DFT results

When BaSrSb₂ (space group No. 8) is calculated with r2SCAN+rVV10, the electron occupation of the 5p subshell per barium atom is 6.0, the mean energy of the filled barium 5p states measured from the Fermi level is -13.97 eV, the electron occupation of the 5s subshell per antimony atom is 1.8, the mean energy of the filled antimony 5s states measured from the Fermi level is -9.03 eV, the electron occupation of the 5p subshell per antimony atom is 4.4 and the mean energy of the filled antimony 5p states measured from the Fermi level is -2.20 eV.
When C4H6O3 (space group P21/c) is calculated with r2SCAN+SOC, the spin splitting ΔEVB is 0.00 meV, the valence-band spin-splitting coefficient α is 0.00 eV Å, the energy separation of the spin-split conduction bands is 0.00 meV and the k-linear conduction-band spin-splitting coefficient is 0.00 eV Å.